DFT results

TiTaNiPd (P4mm) / DFT (r2SCAN) / reflectance (450 nm) 53 % / reflectance (550 nm) 60 % / reflectance (633 nm) 60 % / reflectance (650 nm) 60 %
Ba4RhO2 (Cmcm) / r2SCAN+rVV10 / reflectance (450 nm) 36 % / reflectance (550 nm) 44 % / reflectance (633 nm) 46 % / reflectance (650 nm) 47 %
Hf2NiRh (P21/m) / DFT (r2SCAN) / reflectance (450 nm) 48 % / reflectance (550 nm) 54 % / reflectance (633 nm) 57 % / reflectance (650 nm) 58 %
La2MgIr2 (C2/c) / DFT (r2SCAN) / reflectance (450 nm) 50 % / reflectance (550 nm) 48 % / reflectance (633 nm) 51 % / reflectance (650 nm) 52 %
Sr3Pt4In2 (C2/m) / DFT (r2SCAN) / reflectance (450 nm) 42 % / reflectance (550 nm) 50 % / reflectance (633 nm) 53 % / reflectance (650 nm) 54 %
Zr2MoIn (P4/mmm) / DFT (r2SCAN) / reflectance (450 nm) 59 % / reflectance (550 nm) 51 % / reflectance (633 nm) 50 % / reflectance (650 nm) 50 %
Ti4C3As (P63/mmc) / DFT (r2SCAN) / reflectance (450 nm) 47 % / reflectance (550 nm) 47 % / reflectance (633 nm) 49 % / reflectance (650 nm) 50 %
ScZr2NiCu2Al3 (Amm2) / DFT (r2SCAN) / reflectance (450 nm) 53 % / reflectance (550 nm) 51 % / reflectance (633 nm) 53 % / reflectance (650 nm) 54 %
Y2PdZn7 (P-4m2) / DFT (r2SCAN) / reflectance (450 nm) 40 % / reflectance (550 nm) 66 % / reflectance (633 nm) 75 % / reflectance (650 nm) 76 %
Ag4AuZn3 (Pmm2) / DFT (r2SCAN) / reflectance (450 nm) 58 % / reflectance (550 nm) 79 % / reflectance (633 nm) 84 % / reflectance (650 nm) 84 %
Ca8Pt2In (C2/m) / DFT (r2SCAN) / reflectance (450 nm) 51 % / reflectance (550 nm) 56 % / reflectance (633 nm) 62 % / reflectance (650 nm) 63 %
Hf2ZrRh (P4/mmm) / DFT (r2SCAN) / reflectance (450 nm) 53 % / reflectance (550 nm) 60 % / reflectance (633 nm) 63 % / reflectance (650 nm) 63 %
Ta2RhB2 (P4/mbm) / DFT (r2SCAN) / reflectance (450 nm) 48 % / reflectance (550 nm) 49 % / reflectance (633 nm) 50 % / reflectance (650 nm) 50 %
TiPd6Ag (P4/mmm) / DFT (r2SCAN) / reflectance (450 nm) 63 % / reflectance (550 nm) 67 % / reflectance (633 nm) 67 % / reflectance (650 nm) 67 %
Sn6TeSe3S2 (C2/m) / r2SCAN+rVV10 / reflectance (450 nm) 52 % / reflectance (550 nm) 53 % / reflectance (633 nm) 52 % / reflectance (650 nm) 52 %
ordered Sr0.5Ca0.5RuSi2 (Pm) / DFT (r2SCAN) / reflectance (450 nm) 43 % / reflectance (550 nm) 42 % / reflectance (633 nm) 40 % / reflectance (650 nm) 40 %